At the HSE level, the (001) Cu2MgS4Si surface (I-42m, tetragonal) (outermost layer half a plane of Cu, subsurface 2 S, from the bulk band edges) shows an electron affinity of 2.65 eV.